Crystal & System & Method & Remark & Result \\
\hline
reaction Mo(cyclo[CCHCHCHCH])(Cp)* → Mo(Cp)* + cyclo[CCHCHCHCH]* on Mo/Si-terminated tetragonal MoSi2(110) & - & harmonic transition-state theory on optB88-vdW//rev-vdW-DF2 & the same calculation in rev-vdW-DF2 missed its lab check on barriers; an adsorbate's ring lies on the surface, and has nearly left its metal; the saddle has no imaginary mode on a rigid slab & log10(k_1/s⁻¹), forward step, T = 200 °C 5.2; log10(k_1/s⁻¹), forward step, T = 300 °C 6.5; log10(k_1/s⁻¹), forward step, T = 400 °C 7.5 \\
Co(CO)2(NO)* → Co(CO)2* + NO* on Co(0001) & - & harmonic transition-state theory on r2SCAN+rVV10//rev-vdW-DF2 & the same calculation in rev-vdW-DF2 missed its lab check on barriers; a ligand is bound by another atom than usual & log10(k_1/s⁻¹), forward step, T = 200 °C 11.7; log10(k_1/s⁻¹), forward step, T = 300 °C 12.1; log10(k_1/s⁻¹), forward step, T = 400 °C 12.3 \\
elementary step (CH3)3CNH2* ⟶ CH3C(CH2)(CH3)NH2* + H* on a Ru(0001) surface precovered with 4-isopropyltoluene at 0.6 nm⁻² & 1.59 nm² cell, cymene: p-cymene & harmonic transition-state theory on optB88-vdW//rev-vdW-DF2 & the same calculation in rev-vdW-DF2 missed its lab check on clean surfaces' barriers; may be too fast, as any rise to the separated fragments isn't counted & log10(k_1/s⁻¹), forward step, T = 200 °C 5.4; log10(k_1/s⁻¹), forward step, T = 300 °C 6.6; log10(k_1/s⁻¹), forward step, T = 400 °C 7.4 \\
SiH2Cl2* → SiHCl2* + H* on Ni/Si-terminated NiSi(111) with 2.6 preadsorbed PF3 per nm² & slab cell with a surface area of 1.16 nm² & harmonic transition-state theory on optB88-vdW//rev-vdW-DF2 & the same calculation in rev-vdW-DF2 missed its lab check on clean surfaces' barriers; the barrier may be too high, as the path starts above the reactants' lowest state; the layer rearranges into a higher form than its reference, and a lower one may exist & log10(k_1/s⁻¹), forward step, T = 200 °C 4.2; log10(k_1/s⁻¹), forward step, T = 300 °C 5.6; log10(k_1/s⁻¹), forward step, T = 400 °C 6.6; log10 of the reverse rate constant in s⁻¹ at 300 °C, per site at unit coverages -4.7; log₁₀ of the reaction probability per gas-surface collision at 300 °C, without blocking by the layer -6.6 \\
reaction AlH2(iPr-amd)* → AlH2* + iPr-amd* on Al/Cu-terminated θ-CuAl2(101) & iPr-amd: N,N'-diisopropylacetamidinate & harmonic transition-state theory on r2SCAN+rVV10//rev-vdW-DF2 & the same calculation in rev-vdW-DF2 missed its lab check on barriers & log10(k_1/s⁻¹), forward step, T = 200 °C -0.4; log10(k_1/s⁻¹), forward step, T = 300 °C 1.8; log10(k_1/s⁻¹), forward step, T = 400 °C 3.4; log10 of the reverse rate constant in s⁻¹ at 300 °C, per site at unit coverages 4.4; log10 of the fraction of gas-phase collisions with the surface that lead to reaction at 300 °C -1.8 \\
decomposition of the NH adsorbate to H and N adatoms on platinum (111) & - & harmonic transition-state theory on rev-vdW-DF2 & this method missed its lab check on barriers & log10(k_1/s⁻¹), forward step, T = 200 °C 1.0; log10(k_1/s⁻¹), forward step, T = 300 °C 3.2; log10(k_1/s⁻¹), forward step, T = 400 °C 4.7; log10 of the reverse rate constant in s⁻¹ at 300 °C, per site at unit coverages 4.6 \\
step in which adsorbed CH3NC(CH3)O and adsorbed O react to give adsorbed CH3C(O)NCH2 and adsorbed OH on Cu(111) & - & harmonic transition-state theory on r2SCAN+rVV10//rev-vdW-DF2 & the same calculation in rev-vdW-DF2 missed its lab check on barriers & log10 of the forward reaction rate per site in s⁻¹ at unit coverages and 200 °C 1.6; log10 of the forward reaction rate per site in s⁻¹ at unit coverages and 300 °C 3.5; log10 of the forward reaction rate per site in s⁻¹ at unit coverages and 400 °C 4.8; log10 of the reverse rate constant in s⁻¹ at 300 °C, per site at unit coverages 4.3 \\
surface dissociation step HCO* + * → CH* + O* on Hf/N-terminated HfN(100) & - & harmonic transition-state theory on optB88-vdW//rev-vdW-DF2 & the same calculation in rev-vdW-DF2 missed its lab check on barriers & log10(k_1/s⁻¹), forward step, T = 200 °C -1.6; log10(k_1/s⁻¹), forward step, T = 300 °C 0.9; log10(k_1/s⁻¹), forward step, T = 400 °C 2.6; log10 of the reverse rate constant in s⁻¹ at 300 °C, per site at unit coverages 0.2 \\
H2O2(ads) → 2 OH(ads) on Rh(111) with 11.9 preadsorbed O atoms per nm² & slab cell with a surface area of 1.01 nm² & harmonic transition-state theory on RPBE//rev-vdW-DF2 & - & log10(k_1/s⁻¹), forward step, T = 200 °C 8.6; log10(k_1/s⁻¹), forward step, T = 300 °C 9.4; log10(k_1/s⁻¹), forward step, T = 400 °C 9.9; log10 of the reverse rate constant in s⁻¹ at 300 °C, per site at unit coverages 2.5 \\
reaction Al(iPr-amd)Cl2* → Al(iPr-amd)Cl* + Cl* on Al-terminated NiAl(100) & iPr-amd: N,N'-diisopropylacetamidinate & harmonic transition-state theory on r2SCAN+rVV10//rev-vdW-DF2 & the same calculation in rev-vdW-DF2 missed its lab check on barriers & log10(k_1/s⁻¹), forward step, T = 200 °C 8.6; log10(k_1/s⁻¹), forward step, T = 300 °C 9.4; log10(k_1/s⁻¹), forward step, T = 400 °C 10.0; log10 of the reverse rate constant in s⁻¹ at 300 °C, per site at unit coverages 5.5; log10 of the fraction of gas-phase collisions with the surface that lead to reaction at 300 °C 0.0 \\
breakup of surface-bound SiBrCl2 into an adsorbed SiCl2 fragment and one bromine adatom on the scandium/silicon-terminated (010) face of ScSi (c the shortest axis, b the longest) & - & harmonic transition-state theory on r2SCAN+rVV10//rev-vdW-DF2 & the same calculation in rev-vdW-DF2 missed its lab check on barriers & log10(k_1/s⁻¹), forward step, T = 200 °C 11.4; log10(k_1/s⁻¹), forward step, T = 300 °C 11.6; log10(k_1/s⁻¹), forward step, T = 400 °C 11.7; log10 of the reverse rate constant in s⁻¹ at 300 °C, per site at unit coverages 0.3 \\
reaction MoCp(CO)2(NO)* + O* → MoCp(CO)(NO)* + CO2* on Mo(111) & - & harmonic transition-state theory on RPBE//rev-vdW-DF2 & an adsorbate's ring lies on the surface, and has nearly left its metal; a much lower path may exist; the path's real top is probably higher; only an estimate, as no saddle converged & log10 of the forward reaction rate per site in s⁻¹ at unit coverages and 200 °C -16.0; log10 of the forward reaction rate per site in s⁻¹ at unit coverages and 300 °C -11.0; log10 of the forward reaction rate per site in s⁻¹ at unit coverages and 400 °C -7.5 \\
reaction Co(iPr-amd)2* → Co(iPr-amd)* + iPr-amd* on Si-terminated CoSi2(111) precovered with 0.7 iPr-amd per nm² & 1.49 nm² cell, iPr-amd: N,N'-diisopropylacetamidinate & harmonic transition-state theory on r2SCAN+rVV10//rev-vdW-DF2 & the same calculation in rev-vdW-DF2 missed its lab check on clean surfaces' barriers; a lower path may have been missed; only an estimate, as no saddle converged; may be too fast, as any rise to the separated fragments isn't counted; may be bound too weakly, as this method favours another spin & log10(k_1/s⁻¹), forward step, T = 200 °C -3.4; log10(k_1/s⁻¹), forward step, T = 300 °C -0.3; log10(k_1/s⁻¹), forward step, T = 400 °C 1.8; log₁₀ of the reaction probability per gas-surface collision at 300 °C, without blocking by the layer -11.3 \\
loss of one H atom from adsorbed CHCHCCH to the Ir(100) surface, leaving CHCCHC* and H* & - & harmonic transition-state theory on rev-vdW-DF2 & this method missed its lab check on barriers & log10(k_1/s⁻¹), forward step, T = 200 °C 5.4; log10(k_1/s⁻¹), forward step, T = 300 °C 6.8; log10(k_1/s⁻¹), forward step, T = 400 °C 7.7; log10 of the reverse rate constant in s⁻¹ at 300 °C, per site at unit coverages 7.0 \\
the reaction Si3H8* → SiH3SiHSiH3* + H* on Co/Si-terminated CoSi(100) precovered with 1.9 (EtCp) per nm² & 1.56 nm² cell & harmonic transition-state theory on optB88-vdW//rev-vdW-DF2 & the same calculation in rev-vdW-DF2 missed its lab check on clean surfaces' barriers; it may split as it lands; the barrier may be too high, as the path starts above the reactants' lowest state & log10(k_1/s⁻¹), forward step, T = 200 °C 8.1; log10(k_1/s⁻¹), forward step, T = 300 °C 9.0; log10(k_1/s⁻¹), forward step, T = 400 °C 9.7 \\
the reaction CH2CHCH2O* → CH2CHCHO* + H* on Ni(111) & - & harmonic transition-state theory on rev-vdW-DF2 & this method missed its lab check on barriers & log10(k_1/s⁻¹), forward step, T = 200 °C 9.4; log10(k_1/s⁻¹), forward step, T = 300 °C 10.1; log10(k_1/s⁻¹), forward step, T = 400 °C 10.6; log10 of the reverse rate constant in s⁻¹ at 300 °C, per site at unit coverages 5.2 \\